an intermediate of the gas-phase ligand exchange Sc(acac)3 + BH3 → ScH(acac)2 + BH2OC(CH3)(CHC(CH3)(O)), singlet, with both the old and the new bonds; acac: acetylacetonate by r2SCAN-D4//ωB97X-D3(BJ) (remark: not checked against measurements) → enthalpy at 298 K with respect to the infinitely separated reactants -96.4 kJ mol⁻¹
pre-reaction complex of the gas-phase ligand exchange Hf(C2H5)Cl3 + Zn(C2H5)2 → Hf(C2H5)2Cl2 + Zn(C2H5)Cl, 2S+1 = 1 by PW6B95-D3(BJ)//ωB97X-D3(BJ) (remark: not checked against measurements) → enthalpy at 298 K with respect to the infinitely separated reactants -27.9 kJ mol⁻¹
the reactant complex of the gas-phase protolysis In(CH3)(NH2)2 + NH3 → In(NH2)3 + CH4, singlet by r2SCAN-D4//ωB97X-D3(BJ) (remark: not checked against measurements) → enthalpy at 298 K with respect to the infinitely separated reactants -66.4 kJ mol⁻¹
encounter complex in the gas-phase protolytic reaction of RuO(NH2)2F2 with NH3 yielding RuO(NH2)3F and HF, 2S+1 = 1 by r2SCAN-D4//ωB97X-D3(BJ) (remark: not checked against measurements) → enthalpy at 298 K with respect to the infinitely separated reactants -25.4 kJ mol⁻¹
reactant complex of the gas-phase protolysis Ir(CH2CHCHCH2)Cp + HCOOH → Ir(CH2CHCHCH2)(HCOO) + CpH, 2S+1 = 1 by r2SCAN-D4//ωB97X-D3(BJ) (remark: not checked against measurements) → enthalpy at 298 K with respect to the infinitely separated reactants -41.2 kJ mol⁻¹
product complex of the gas-phase protolysis Ir(EtCp)(CO)2 + HCl → IrCl(CO)2 + EtCpH, singlet; EtCpH: 1-ethylcyclopentadiene by ωB97M-V//ωB97X-D3(BJ) (remark: not checked against measurements) → enthalpy at 298 K with respect to the infinitely separated reactants -27.4 kJ mol⁻¹
complex of In(CH3)F2 with In(CH3)2F formed when InF3 and In(CH3)3 exchange ligands in the gas phase, 2S+1 = 1 by ωB97M-V//ωB97X-D3(BJ) (remark: not checked against measurements) → enthalpy at 298 K with respect to the infinitely separated reactants -287.0 kJ mol⁻¹
complex of SiH3F with AlH2F formed when SiH2F2 and AlH3 exchange ligands in the gas phase, 2S+1 = 1 by PW6B95-D3(BJ)//ωB97X-D3(BJ) (remark: not checked against measurements) → enthalpy at 298 K with respect to the infinitely separated reactants -91.4 kJ mol⁻¹
reactant complex of the gas-phase reaction MoH2Cp2 + Si(NH2)(OSiH3)3 → MoH2(NH2)Cp + Si(OSiH3)3(cyclo[CHCHCHCHCH]), singlet; second reactant: a molecular model of an amino group on oxide; surface modeled: silicon oxynitride by ωB97M-V//ωB97X-D3(BJ) (remark: not checked against measurements) → enthalpy at 298 K with respect to the infinitely separated reactants -36.3 kJ mol⁻¹
reactant complex of the gas-phase oxidative addition Cu(hfac) + CH3OH → CuH(CH3O)(hfac), singlet; hfac: hexafluoroacetylacetonate by PW6B95-D3(BJ)//ωB97X-D3(BJ) (remark: not checked against measurements) → enthalpy at 298 K with respect to the infinitely separated reactants -86.0 kJ mol⁻¹
the reactant complex of the gas-phase protolysis Sn(OH)Cl3 + H2O → Sn(OH)2Cl2 + HCl, singlet by r2SCAN-D4//ωB97X-D3(BJ) (remark: not checked against measurements) → enthalpy at 298 K with respect to the infinitely separated reactants -46.4 kJ mol⁻¹
the reactant complex of the gas-phase ligand exchange SnH(CH3)3 + BH3 → SnH2(CH3)2 + BH2CH3, singlet by PW6B95-D3(BJ)//ωB97X-D3(BJ) (remark: not checked against measurements) → enthalpy at 298 K with respect to the infinitely separated reactants -84.3 kJ mol⁻¹
the product complex of the gas-phase ligand exchange MoO2I2 + Al(N(CH3)2)3 → MoO2(N(CH3)2)I + Al(N(CH3)2)2I, singlet by PBE0-D3(BJ)//ωB97X-D3(BJ) (remark: not checked against measurements) → enthalpy at 298 K with respect to the infinitely separated reactants -222.6 kJ mol⁻¹
initial complex formed between MoI4 and SiH2 in the gas phase en route to the insertion product Mo(SiH2I)I3, triplet state by ωB97M-V//ωB97X-D3(BJ) (remark: not checked against measurements) → enthalpy at 298 K with respect to the infinitely separated reactants -107.1 kJ mol⁻¹
complex of MoHF4 with Al(CH3)2F formed when MoF5 and AlH(CH3)2 exchange ligands in the gas phase, multiplicity = 2 by PW6B95-D3(BJ)//ωB97X-D3(BJ) (ωB97X-V for some structures) (remark: not checked against measurements) → enthalpy at 298 K with respect to the infinitely separated reactants -228.6 kJ mol⁻¹
reactant-side complex (gas-phase oxidative addition, RhCl(PF3) + CH3OH → RhH(CH3O)Cl(PF3)), triplet state by PW6B95-D3(BJ)//ωB97X-D3(BJ) (remark: not checked against measurements) → enthalpy at 298 K with respect to the infinitely separated reactants -64.7 kJ mol⁻¹